DFT results

crystal & system & functional & remark & result \\
\hline
a-SiO2 with an OH site density of 4.1 sites/nm² & reaction [C2H2N3]* + Hf(NMe2)4 → NMe2* + [C2H2N3]Hf(NMe2)3 (Hf(NMe2)4 = tetrakis(dimethylamido)hafnium) at a full inhibitor layer of 1,2,4-triazole (bound by triazole + OH* → C2H2N3* + H2O; 3.4 per nm²), 1.45 nm² cell, gas at 10 Pa & transition-state theory on r²SCAN+rVV10 & not checked against measurements; from a constrained structure, not a true saddle; one patch of a glass that a learned potential made; the slab has a lower form; with estimated vibrations & Arrhenius activation energy of the surface reaction starting from the adsorbed state at 250 °C 0.81 eV; log10 of the frequency factor for reaction of the adsorbed molecule in s⁻¹ at 250 °C 13.1; log10(k/s⁻¹) from the adsorbed state at 250 °C 5.3; common logarithm of the rate coefficient for the reverse process (per second) at 250 °C -1.5; log10 of the reactive uptake coefficient at 250 °C -7.0 \\
amorphous phase of In-Ga-Zn-O with 1:3:2 cation stoichiometry & metal with the most spin at an O vacancy (charge +1) & DFT (r2SCAN) & not checked against measurements; a learned potential made the glass; this method's Ga and In couplings were 30 to 70% too small in two measured radicals; the isotropic part lacks core polarization; such forms are almost never the stable ones; some sites may ionize in a larger cell & isotropic ⁶⁹Ga hyperfine coupling (mean over 25 sites where that is Ga) 1634 MHz; isotropic ⁶⁹Ga hyperfine coupling (lowest of 25 sites where that is Ga) 677 MHz; isotropic ⁶⁹Ga hyperfine coupling (highest of 25 sites where that is Ga) 2949 MHz; scatter (1σ) of the isotropic ⁶⁹Ga hyperfine coupling (over 25 sites where that is Ga) 705 MHz \\
amorphous Ga-Zn oxide (Ga:Zn = 1:1) & Zn atom (bonded to 4 O at 1.97 to 2.03 Å), defect-free, quenched sample 2 & HSE06 on r²SCAN geometries & such values missed their lab check; a learned potential made the glass & ⁶⁷Zn quadrupole coupling constant (C_Q) 11.0 MHz \\
N vacancy near the interface of Si3N4 deposited on the polar faces of GaN & 5.3 Å into the amorphous Si3N4 from interface 2, the N face, (000-1), of GaN against Si3N4, at a site bonded to 3 Si & hybrid DFT (HSE06) & one site in one model; a metastable level; includes a wider rearrangement of the stack; not converged with the cell's size; this method missed its lab check & ε(+3/+2) − E_VBM, GaN 2.03 eV; energy from the +3/+2 defect transition level up to the GaN CBM 1.18 eV; E_t − E_v (+3/+2), a-Si3N4 1.59 eV; (+3/+2) charge transition level below the CBM of amorphous Si3N4 2.85 eV \\